First-principles data

[r²SCAN] intermetallic Ag6InAl (P4/mmm, tetragonal): density of states within about 0.4 eV of the Fermi energy = 0.292 states/eV per atom
[GGA-PBEsol] intermetallic Ba6Pt2PdAu (R3, rhombohedral), neutral vacant Ba site (Va_Ba) (site 2 of 2), 30-site supercell: density of states within about 0.4 eV of the Fermi energy = 0.612 states/eV per atom
[rVV10] ZrNb2MoS8 (P3m1), Bi substituting for Nb (site 1 of 2), 1 in 6: density of states within about 0.4 eV of the Fermi energy = 0.405 states/eV per atom, spin polarization around the Fermi energy = -6.33 %, maximum local spin moment = 0.328 μB
[HSE] intermetallic CaRuGa2 (R-3m, rhombohedral), neutral vacant Ru site (Va_Ru), 32-site supercell: density of states within about 0.4 eV of the Fermi energy = 0.369 states/eV per atom
[GGA-PBEsol] TiRu5Si4 (P4/mmm), As substituting for Si (site 2 of 2), 1 in 16: density of states within about 0.4 eV of the Fermi energy = 0.278 states/eV per atom
[HSE] CdI2-type ZrTe2, Ag incorporated on the Zr sublattice (Ag_Zr), substituted fraction x = 1/9: density of states within about 0.4 eV of the Fermi energy = 0.297 states/eV per atom
[LAK] Nb4C5 (niobium carbide) (I4/m, tetragonal): density of states within about 0.4 eV of the Fermi energy = 0.359 states/eV per atom
[HSE] NbSe4 (niobium selenide) (C2/c, monoclinic), Bi incorporated on the Nb sublattice (Bi_Nb), substituted fraction x = 1/6: density of states within about 0.4 eV of the Fermi energy = 0.179 states/eV per atom